orthorhombic HgZn3S2Se2 (Pmm2, #25) by r²SCAN -> directional harmonic mean hole mass ⟨1/m_h*⟩⁻¹ 0.294 m_e